DFT results

compound	space group	case	functional	remark	result
amorphous In-Zn oxide (In:Zn = 1:3)	-	O atom (bonded to 1 In and 2 Zn; 3.86 Å from the defect) at interstitial H (charge -1; as a hydroxyl; nearest metals Zn at 2.2 Å, Zn at 2.4 Å, Zn at 2.4 Å, In at 2.6 Å and Zn at 2.7 Å)	r²SCAN	not checked against measurements; a learned potential made the glass; it may ionize in a larger cell; metals trap two of the electrons, and in HSE06 such forms are almost never as stable as charge +1; includes a lasting rearrangement of the glass; without the cell's charged background, about 0.2 eV higher per unit of positive charge; with the core hole its sign may differ	O 1s XPS binding energy shift (initial-state approximation) referenced to the mean of all O sites in the defect-free film -0.35 eV; O 1s binding energy shift without final-state effects, relative to the same atom in the absence of the defect -0.25 eV
clean Si(001)-2×1	-	band of the Ge-H stretch of GeH bonded to Ge and two Si (one mode per cell) at the reacting site after the step SiH2Cl2(g) → SiHCl2* + H* (at the two atoms of one dimer (bare Ge and bare Ge)), 2.4 nm² cell	r2SCAN+rVV10	the product may have lower forms	harmonic vibrational frequency 2080 1/cm; 0→1 transition wavenumber (Morse oscillator estimate) 1999 1/cm; harmonic wavenumber ν̃ of the deuterated analogue (D instead of H) 1480 1/cm
fluorinated rutile SnO<sub>2</sub>(110) (4.7 terminal F/nm², 4.7 bridging F/nm²) after replacement of 2.3 O/nm² with 2 F each	-	removal of one surface atom as SnF4(g), 1.29 nm^2 surface supercell	r2SCAN+rVV10	not checked against measurements; a rebuilt layer, which a real surface needn't reach; an upper bound; sensitive to the slab's thickness	removal energy at the easiest site found, with any ligands taken from the surface 2.41 eV
(10-14) surface of CoCl<sub>2</sub>	-	reaction Co(NMe3)* + NMe3(g) → Co(NMe3)2* at a top Co atom (originally bonded to 5 Cl), 1.49 nm^2 surface supercell	rev-vdW-DF2//r2SCAN+rVV10	not checked against measurements	reaction energy of the ligand uptake step -0.41 eV
the reaction SiH2Cl2* → SiH2Cl* + Cl* on Si-terminated Mo5Si3(110)	-	-	optB88-vdW//rev-vdW-DF2	the same calculation in rev-vdW-DF2 missed its lab check; it probably has a faster way to split	barrier height from the adsorbed reactant to the transition state 1.09 eV; transition-state energy relative to the gas-phase reactant -0.18 eV
Ni_5 cluster adsorbed on bare tetragonal W<sub>2</sub>N(001) adopting the β-Mo<sub>2</sub>N structure	-	adsorbed without reacting with the surface	RPBE	the same calculation in r2SCAN+rVV10 missed its lab check; rests on an intact structure that is metastable against reacting with the surface; the surface is metastable, as it has a lower form	energy of the heaped or upright form less the flat-lying form 1.31 eV
amorphous HfO<sub>2</sub> with 6.7 OH per 100 Å² of surface	-	reaction O-H* + MoCl5 → O-MoCl4* + HCl at a full inhibitor layer of (dimethylamino)trimethylsilane (bound by SiMe3(NMe2) + H* → SiC3H9* + C2H7N; 2.5 per nm²), less one molecule per cell,, at a gas pressure of 10 Pa, in a 1.19 nm² simulation cell	transition-state theory on r2SCAN+rVV10	not checked against measurements; from a constrained structure, not a true saddle; one patch of a glass that a learned potential made; the true top may be higher; with estimated vibrations	log10(net TOF / s⁻¹) at 250 °C, without competing reactions -5.7; log10(net TOF / s⁻¹) at 400 °C, without competing reactions -1.5; log10(net TOF / s⁻¹) at 550 °C, without competing reactions -0.5
bare Cu(111) surface	-	reaction [C2H5O]* + Hf(MeCp)2Me(OMe) → Me* + [C2H5O]Hf(MeCp)2(OMe) (Hf(MeCp)2Me(OMe) = methoxo(methyl)bis(methylcyclopentadienyl)hafnium) at a full inhibitor layer of ethanol (bound by EtOH → C2H5O* + ½ H2; 4.7 per nm²), simulation cell cross-section 1.48 nm²	optB88-vdW//r2SCAN+rVV10	not checked against measurements; the separated products may be too high	overall reaction energy, separated reactants to separated products -0.25 eV
He + Zr system (two neutral atoms in free space)	-	lowest-energy electronic solution found, classical scattering integral over the repulsive part of the pair potential, energy as E<sub>CM</sub>	scalar-relativistic CCSD(T)	not checked against measurements	diffusion cross-section Q⁽¹⁾ at E = 100 eV 1.64 Å²; diffusion cross-section Q⁽¹⁾ at E = 300 eV 0.814 Å²; diffusion cross-section Q⁽¹⁾ at E = 1000 eV 0.314 Å²; diffusion cross-section Q⁽¹⁾ at E = 3000 eV 0.108 Å²
La_Ti in a stack of (001)-oriented m-HfO<sub>2</sub> between (001)-oriented Ti<sub>3</sub>AlC electrodes	-	in the terminating plane of the electrode at interface 1, site with 4 Al, 1 C and 1 O bonded neighbors, sheet density 7.5×10¹³ cm⁻²	r²SCAN	one site in one model	d<sub>min</sub> of the La atom (bond to O) 2.41 Å; Q<sub>Bader</sub>(La) 1.22 e
gas-phase ion-pair formation e⁻ + VO(OMe)3 → VO(OMe)2⁻ + OCH3⁺ (rearranged) + e⁻	-	-	B2GP-PLYP-D3(BJ)//ωB97X-D3(BJ)	not checked against measurements	reaction threshold energy from thermochemistry at 0 K 10.42 eV
InGaZnO4	P2/m	vacancy of Ga, Ga and Zn ordered in rows, charge 0, spin 1/2, about C1 symmetry, nucleus: Ga with 4 O at 1.78 to 1.89 Å, 4.01 Å from the atom with the most spin	r2SCAN on HSE06 geometries	the state is in doubt; the isotropic part lacks core polarization; in a test radical the isotropic part was over 25% off the all-electron value	Fermi contact term for ⁶⁹Ga -7.09 MHz; b(⁶⁹Ga) (axial hf term, A∥ = a + 2b) 0.41 MHz
gaseous TiClBr3	-	name: tribromochlorotitanium	CCSD(T)//ωB97X-D3(BJ)	-	vertical IE 10.69 eV
pristine Mo(110)	-	surface Mo atom (bonded to H and 10 Mo, and to Si of the adsorbate; level with the adsorbate-free surface's top heavy atom; one of 3 alike) beside the adsorbed product of the step SiH2* → SiH* + H* (earlier: SiH4 dissociates at its bond to H, then the fragment gives H to the face), adsorbate coverage of 0.89 per nm²	r2SCAN+rVV10	the product may have lower forms	interatomic distance between bonded Mo and H atoms 1.97 Å; smallest bonded Mo–Mo distance 2.69 Å; longest Mo–Mo bond 3.27 Å; Mo–Si bond length to the adsorbate 2.44 Å
Ge + Tc system (two neutral atoms in free space)	-	state: lowest found, ratio: interaction energy / unscreened nuclear repulsion energy	scalar-relativistic r2SCAN	not checked against measurements	screening function χ at an internuclear separation of 0.3 Å 0.131; screening function χ at an internuclear separation of 0.35 Å 0.103; screening function χ at an internuclear separation of 0.4 Å 0.0814; screening function χ at an internuclear separation of 0.45 Å 0.0660; screening function χ at an internuclear separation of 0.5 Å 0.0536; screening function χ at an internuclear separation of 0.6 Å 0.0337
wurtzite AlN with Sc on 25% of the cation sites, with the dopants filling whole columns along c	-	stress-free, Al36Sc12N48 cell, uniform polarization reversal through the layered hexagonal structure	LDA	not checked against measurements	switching barrier E<sub>b</sub> 94.9 meV per formula unit; ΔE(reversed − initial), same dopant site occupancy 0.0 meV per formula unit
TiSi2	Fddd	free-standing 0.47 nm diameter [100] nanowire, with a the shortest axis and c the longest, 6 atoms per repeat, as Ti2Si4	r²SCAN	partly reconstructed from the ideal cut; magnetic here, unlike the bulk, perhaps spuriously; another spin state competes	max. site magnetic moment 1.28 Bohr magnetons; lowest signed atom-resolved magnetic moment (positive along the largest moment) -0.05 Bohr magnetons; net total of the atom-resolved magnetic moments (6-atom cell) 1.64 Bohr magnetons
the gas-phase reaction Mo(NtBu)2(OEt)2 → Mo(NtBu)2(OEt) + OEt	-	-	ωB97M-V//PBE0-D3(BJ)	not checked against measurements	BDE at 298 K 370.9 kJ mol⁻¹; Gibbs free energy of reaction at 298 K and 1 bar 306 kJ mol⁻¹; Gibbs free energy of reaction at 500 K and 1 bar 259 kJ mol⁻¹; Gibbs free energy of reaction at 700 K and 1 bar 213 kJ mol⁻¹
transition state of the gas-phase oxidative addition Ru(cod)(CO)2 + NH3 → RuH(NH2)(cod)(CO)2	-	singlet path; cod: 1,5-cyclooctadiene	ωB97X-D3(BJ)	-	r_N–H (breaking bond) 1.49 Å; breaking-bond N-H MBO 0.20; bond-forming Ru···N distance 2.15 Å; MBO of the forming Ru–N bond 0.65; bond-forming Ru···H distance 1.63 Å; MBO of the forming Ru–H bond 0.60
amorphous SiO<sub>2</sub> with 4.1 OH per 100 Å² of surface	-	reaction O-H* + MoCl5 → O-MoCl4* + HCl at a full inhibitor layer of methanesulfonic acid (bound by MeSO3H + OH* → CH3SO3* + H2O; 3.4 per nm²), simulation cell cross-section 1.45 nm²	r2SCAN+rVV10	not checked against measurements; a higher saddle may lie on the way; one patch of a glass that a learned potential made; the slab has a lower form	ΔE<sub>TS</sub> (vs. separated reactants) 1.93 eV; activation barrier from the adsorbed state 2.70 eV; ΔE<sub>TS</sub> = E<sub>TS</sub>(with inhibitor) − E<sub>TS</sub>(without inhibitor), best site on each surface 2.34 eV
the reaction PO* → O* + P* on Al-terminated γ-TiAl(110)	-	-	r2SCAN+rVV10//rev-vdW-DF2	the same calculation in rev-vdW-DF2 missed its lab check; the slab's lower magnetic state isn't used	barrier height from the adsorbed reactant to the transition state 0.04 eV
bare W(110) surface	-	reaction [C4H10O3P]H* + Hf(OtBu)4 → [C4H10O3P]Hf(OtBu)3* + tBuOH (Hf(OtBu)4 = tetrakis(tert-butoxo)hafnium) at a full inhibitor layer of butylphosphonic acid (bound by BuPO3H2 → PC4H10O3* + ½ H2; 5.4 per nm²), at a gas pressure of 10 Pa, in a 1.48 nm² simulation cell	transition-state theory on rev-vdW-DF2//r2SCAN+rVV10	not checked against measurements; a lower path may exist; from a constrained structure, not a true saddle; the final products' energy is unknown; with estimated vibrations	log10(net TOF / s⁻¹) at 150 °C, without competing reactions -75.0; log10(net TOF / s⁻¹) at 250 °C, without competing reactions -62.1; log10(net TOF / s⁻¹) at 350 °C, without competing reactions -53.3
reaction Cu(hfac)2* → Cu(hfac)* + hfac* on Al-terminated θ-CuAl2(001) precovered with 3.8 C2H5 per nm²	-	1.83 nm² cell, hfac: hexafluoroacetylacetonate	harmonic transition-state theory on RPBE//rev-vdW-DF2	the surface itself rearranges; may be too fast, as any rise to the separated fragments isn't counted; further bonds break past the saddle; the reactant is unbound in this method, so this means little	log10 k<sub>f</sub>(200 °C) in s⁻¹ 8.8; log10 k<sub>f</sub>(300 °C) in s⁻¹ 9.3; log10 k<sub>f</sub>(400 °C) in s⁻¹ 9.6
free-standing 2H-MoS<sub>2</sub> monolayer containing Zr_Mo beside V_S	-	-	HSE06	a lower bound, as the guest's own compounds aren't counted; not checked against measurements	E<sub>form</sub> (neutral, Mo-rich, hcp Zr reservoir) 0.85 eV; E<sub>form</sub> (neutral, S-rich, hcp Zr reservoir) -0.61 eV
Zn + Xe system (two neutral atoms in free space)	-	most stable electronic state found, E = 0 for the dissociated atoms	scalar-relativistic MP2	not checked against measurements	pair interaction energy at an interatomic distance of 1 Å 179.2 eV; pair interaction energy at an interatomic distance of 1.1 Å 115.0 eV; pair interaction energy at an interatomic distance of 1.2 Å 75.94 eV; pair interaction energy at an interatomic distance of 1.3 Å 51.34 eV; pair interaction energy at an interatomic distance of 1.4 Å 35.29 eV; pair interaction energy at an interatomic distance of 1.5 Å 24.55 eV
gaseous InH2Et⁺	-	doublet, cation of: ethyldihydridoindium	ωB97X-D3(BJ)	-	In(center)–H(ligand) distance 1.669 Å; In(center)–C(ligand) distance 2.497 Å; angle C-In-H 99 °; H–In–H angle 162 °
reaction Co(iPr-amd)2* + H* → Co(iPr-amd)* + HiPr-amd* on Si-terminated CoSi2(111)	-	HiPr-amd: N,N'-diisopropylacetamidine, iPr-amd: N,N'-diisopropylacetamidinate	harmonic transition-state theory on optB88-vdW//rev-vdW-DF2	the same calculation in rev-vdW-DF2 missed its lab check on barriers; the path may rise further; the barrier may be far too high, as the path may not begin at the reactant's lowest pose; only an estimate, as no saddle converged	log10 of the forward rate constant in site⁻¹ s⁻¹ at 200 °C and unit coverages 0.9; log10 of the forward rate constant in site⁻¹ s⁻¹ at 300 °C and unit coverages 3.3; log10 of the forward rate constant in site⁻¹ s⁻¹ at 400 °C and unit coverages 4.9; log10(k<sub>rev</sub>/s⁻¹) at 300 °C, per site at unit coverages -17.0
β-Si<sub>3</sub>N<sub>4</sub>(0001) with 6.0 × 10¹⁴ cm⁻² OH and 6.0 × 10¹⁴ cm⁻² NH	-	bis(acetylacetonato)dicarbonylruthenium adsorbed, simulation cell cross-section 1.50 nm²	r2SCAN+rVV10	the slab has a lower form	closest O···H contact, O of the molecule to H of the surface 1.76 Å; net Bader charge of the adsorbed molecule 0.03 e
Ne + Cr system (two neutral atoms in free space)	-	most stable electronic state found, E = 0 for the dissociated atoms	scalar-relativistic PBE0	not checked against measurements	pair interaction energy at an interatomic distance of 0.9 Å 70.97 eV; pair interaction energy at an interatomic distance of 1 Å 47.43 eV; pair interaction energy at an interatomic distance of 1.1 Å 30.37 eV; pair interaction energy at an interatomic distance of 1.2 Å 19.25 eV; pair interaction energy at an interatomic distance of 1.3 Å 12.22 eV; pair interaction energy at an interatomic distance of 1.4 Å 7.890 eV
step Al(acac)_ad → Al_ad + acac_ad on the Ir(111) slab	-	acac: acetylacetonate	RPBE//rev-vdW-DF2	this method puts whole depositions too far uphill	ΔE of reaction with adsorbates at infinite separation 2.43 eV
aqueous conversion of [SnF(H2O)3]⁺ (distorted seesaw, singlet) to [SnF(H2O)2]⁺ (trigonal pyramidal, singlet)	-	reaction balanced with liquid water	PBE0-D3(BJ)/SMD//B3LYP-D4 with no outer waters	not checked against measurements	standard free energy change ΔG° at 25 °C 2.0 kJ mol⁻¹
Al(CH<sub>3</sub>CH(CH<sub>2</sub>)CH<sub>3</sub>)Cl<sub>2</sub> adsorbed at the (110) face of Al<sub>3</sub>Ta with Al termination	-	-	detailed balance with unit sticking on optB88-vdW//rev-vdW-DF2	the same calculation in rev-vdW-DF2 missed its lab check on binding energies	log10 of the desorption rate constant in s⁻¹ at 200 °C -4.4; log10 of the desorption rate constant in s⁻¹ at 300 °C -0.5; log10 of the desorption rate constant in s⁻¹ at 400 °C 2.2